DFT results

According to GGA-PBEsol, Fe2Si7GeAs3P5 in P1, #1 has an onset energy of strong light absorption (abs. coeff. 10/μm) of 1.692 eV, a R(589 nm) of 49.53 %, a n at 589 nm of 5.427, a k at 589 nm of 1.305, a n at 193 nm of 1.213 and a k at 193 nm of 2.993.
At the GGA-PBEsol level, neutral antisite Ir on the Mg sublattice in MgYIr4 in F-43m, #216 (24-atom cell) shows a density of states within about 0.4 eV of the Fermi energy of 0.908 states/eV per atom.
At the r2SCAN+rVV10 level, a neutral missing Ag atom (site 1 of 3) in Sc6IrAg5 in C2/m, #12 (36-atom cell, from the pure elements) (remark: doubtful: it includes the strain energy of another functional's geometry) shows a defect formation energy of 1.1 eV.
According to vdW-DF2, Ta2MoIr3 in Pmc21, #26 (remark: doubtful: it includes the strain energy of another functional's geometry) has an energy of mixing ΔE_mix (reference states: MoIr and TaIr, both in space group Pmma) of -27.72 meV atom⁻¹.
At the HSE level, a C dopant on an O site (4-fold site) in BaNb4O6 in Cmmm, #65 (1 in 18) shows a density of states within about 0.4 eV of the Fermi energy of 0.203 states/eV per atom.
At the PBEsol+DMFT level, a neutral Ga-on-Fe antisite in Mn6FeGaN2 in Fm-3m (40-atom cell) shows a largest persistent d-electron local moment in the paramagnet of 2.953 Bohr magnetons and a largest instantaneous d-shell moment m_inst of 3.278 Bohr magnetons.
According to GGA-PBEsol, a Hg dopant on an Al site in Al2BiSbO8 in Cmmm, #65 (1 in 4) has a calculated largest energy gap near the Fermi level of 0.884 eV and a calculated occupied-unoccupied gap of 0.000 eV.
At the TPSS level, an In dopant on a Ge site in germanium oxide in Pnma, #62 (1 in 8) shows a net spin magnetization integrated over the cell of 1 Bohr magnetons and a maximum atom-resolved spin moment of 0.243 Bohr magnetons.
According to HSE, Nb substituting for Al in PdAl in P213 (1 in 16) (remark: doubtful) has a substitutional energy of 1.9 eV.
At the N12 level, a neutral missing Te atom in HgZn2Se2Te in P3m1, #156 (24-atom cell, from the pure elements) (remark: doubtful: it includes the strain energy of another functional's geometry) shows a defect formation energy of 1.5 eV.
According to HSE, La2PtPd (11-20) in R-3m, #166 (4.2 Å film) has a density of states within about 0.2 eV of the Fermi energy of 0.772 states/eV per atom.
At the r2SCAN+SOC level, a Zr dopant on a Ti site (site 3 of 4) in Ti4Nb3VN8 in Cm, #8 (1 in 12) shows a substitutional energy of 0.3 eV.